| compound | case | theory | remark | total energy relative to the perovskite end members (0.75 SrTiO₃ + 0.25 BaTiO₃) [meV per formula unit] |
|---|---|---|---|---|
| SrTiO₃–BaTiO₃ perovskite superlattice with (001) orientation | 3 and 1 cation planes in turn, stress-free | DFT-PBEsol | not checked against measurements | 11.2 |